Calculated properties

crystal  space group  case  functional  remark  result
amorphous In-Zn-O with In:Zn = 1:1  -  In atom (with a share of the trapped electrons; neighbours O at 2.08, 2.14, 2.31 and 2.39 Å; nearest metal Zn at 2.51 Å; 3.5 Å from the defect) at interstitial H (charge -1; as a hydroxyl; nearest metals Zn at 2.5 Å, In at 2.6 Å, In at 2.8 Å, Zn at 2.8 Å and In at 3.5 Å)  LAK on r2SCAN geometries  such values missed their lab check, which had only other elements; a learned potential made the glass; it may ionize in a larger cell; metals trap two of the electrons, and in HSE06 such forms are almost never as stable as charge +1; includes a lasting rearrangement of the glass  QCC C_Q for In-115 -395 MHz; EFG asymmetry parameter η 0.24
thermal ALD, film: Ti5Si3, starting surface: Ti5Si3(0001), mixed Si/Ti termination, pulse sequence: TiF4, SiH3Cl  -  doses: 10 Pa for 2 s then 100 Pa for 10 s, with 5 s purges  a mean-field microkinetic model on rev-vdW-DF2 (worse than guessing on published processes)  this model missed its lab check; some by-products' volatility is assumed; no growth of Ti5Si3, with solid TiF3 favoured; that may be false, as this functional puts deposition too far uphill  net Si atom uptake per ALD cycle at 100 °C 0.00 atoms/nm²; net Ti atom uptake per ALD cycle at 100 °C 0.00 atoms/nm²
monoclinic HfO2  P21/c  Al on Hf's site next to Ca on Hf's site, charge -3  DFT (r2SCAN)  such values missed their lab check  defect-induced change in the 1s binding energy of one oxygen atom 0.9 Å from the center of the defect (initial-state model, relative to the perfect crystal) -1.60 eV; defect-induced change in the 1s binding energy of one oxygen atom 2.2 Å from the center of the defect (initial-state model, relative to the perfect crystal) -0.71 eV; defect-induced change in the 1s binding energy of one oxygen atom 2.3 Å from the center of the defect (initial-state model, relative to the perfect crystal) -0.76 eV; defect-induced change in the 1s binding energy of one oxygen atom 2.5 Å from the center of the defect (initial-state model, relative to the perfect crystal) -0.95 eV; O 1s binding energy shift from the defect-free crystal in the initial-state approximation, for one atom 3.1 Å from the defect centre (lower value of 2 site types at this distance) -1.19 eV; initial-state O 1s core-level binding energy shift relative to the pristine crystal for an atom 3.1 Å from the defect center (higher value of 2 inequivalent site types at that distance) -0.79 eV
gas-phase oxidative addition Rh(C2H4)2(acac) + Si2H6 → Rh(C2H4)2(SiH3)2(acac), acac = pentane-2,4-dionate  -  acac: acetylacetonate  ωB97X-D3(BJ)  -  Si···Si separation in the product (cleaved bond) 3.06 Å; Si–Si Mayer bond order in the product (cleaved bond) 0.09; Rh–Si internuclear separation for the product's new bond 2.31 Å; MBO of the newly formed Rh–Si bond in the product 0.91; Hirshfeld charge on Rh in the product 0.31 e